Simulation summary

Crystal; Symmetry; System; Functional; Remark; Enthalpy of formation [eV per atom]
rhombohedral Y2BiTe; R-3m, No. 166; -; AM05; doubtful: it includes the strain energy of another functional's geometry; -1.18
Nb2Mo3Se10; Cm; sheet, 1 layer; rev-vdW-DF2; doubtful: it includes the strain energy of another functional's geometry; -0.65